Simulation summary

Q: What does DFT-PBEsol give for the (101) surface of Ti3P (space group Pnma)?
A: The workfunction is 3.69 eV.